First-principles data

## VWC2 (Imm2)
DFT-PBEsol results
E_form: -0.2 eV atom⁻¹